| Crystal | Case | Functional | Remark | Result |
|---|---|---|---|---|
| freestanding ZrO2 membrane with (101) faces and 8 cation layers, derived from the polar oIII polymorph (Pca2_1) | biaxially strained by -1.5%, bare surfaces, polar axis [001], surface polarity assigned as cut | r2SCAN+rVV10 | this method missed its lab check; the film left that phase as it relaxed, and what it became depends on the search | Δd_1,2/d_bulk (cation layers counted from the positive-polarization face) -14.7 %; Δd_2,3/d_bulk (cation layers counted from the positive-polarization face) 6.2 %; Δd_3,4/d_bulk (cation layers counted from the positive-polarization face) -0.4 %; Δd_4,5/d_bulk (cation layers counted from the positive-polarization face) -2.1 %; Δd_5,6/d_bulk (cation layers counted from the positive-polarization face) -0.4 %; Δd_6,7/d_bulk (cation layers counted from the positive-polarization face) 6.3 % |
| T-phase (P42/nmc) HfO2 (110) film with 6 layers of metal ions and vacuum on both sides | 2 adsorbed HCl per face per 26 Å² surface unit cell, indices based on a 3.6 × 3.6 × 5.2 Å unit cell | r2SCAN+rVV10 | not checked against measurements; it may have no barrier to the lower form; only metastable | relative change in interlayer spacing from the bulk value for cation layers 1 and 2 (layer 1 at the surface, mean of the two faces) -1.0 %; relative change in interlayer spacing from the bulk value for cation layers 2 and 3 (layer 1 at the surface, mean of the two faces) 1.0 %; relative change in interlayer spacing from the bulk value for cation layers 3 and 4 (layer 1 at the surface, mean of the two faces) 0.2 % |